First-principles data

Within r²SCAN, Ag2Au4In3 in C2/m, monoclinic is found to have an enthalpy of formation of -0.15 eV/atom.
Within r²SCAN, CsYW2O8 in P-3m1 is found to have an enthalpy of formation of -2.74 eV/atom.
Within r2SCAN+U, CsAlVO(PO4)2·H2O in P2_1/c, monoclinic is found to have an enthalpy of formation of -2.45 eV/atom.
Within r2SCAN+rVV10, KNaTiS3 in Cmcm, orthorhombic is found to have an enthalpy of formation of -1.52 eV/atom.
KAg2CuSe2 in C2/m, monoclinic was studied in r²SCAN, where its enthalpy of formation equals -0.50 eV/atom.
Within r²SCAN, Fe2RhPt4Cu in P4mm, tetragonal is found to have an enthalpy of formation of -0.23 eV/atom.
HfZn in Pm-3m, cubic was studied in r²SCAN, where its enthalpy of formation equals -0.23 eV/atom.
InVCl2F in P4/mmm, tetragonal was studied in r2SCAN+U, where its enthalpy of formation equals -1.71 eV/atom.